First-principles data

Co7Al22O40 in C2 by r2SCAN meta-GGA -> bulk modulus K 200 GPa
HfPdBa2O6 in Fm-3m by r2SCAN+rVV10 -> crystallographic density D_x 8.07 g/cc, energy relative to competing phases 12 meV atom⁻¹, cohesive energy 5.98 eV per atom